Computed values

crystal  space group  method  field gradient Vzz (Sb) [×10²¹ V/m²]  field gradient's asymmetry (Sb)  quadrupole coupling size (Sb) [MHz]  highest NQR line (Sb) [MHz]
La4SbAs3  Pmmm  r²SCAN+rVV10  -2.17  0.45  28.6  8.25